Calculated properties

Calculations on the (11-20) surface of delafossite AgInO2 (space group R-3m) (6.6 Å film) with optB88-vdW (remark: doubtful: it includes the strain energy of another functional's geometry) yield a surface energy of 1.11 J/m2.
Calculations on La2Sb (space group I4/mmm) with PBEsol yield a lattice constant a of 4.573 Å and a lattice constant c of 18.01 Å. In the lab, La2Sb (I4/mmm) shows a = 4.626, c = 18.06 Å (powder, 298 K, X-ray diffraction).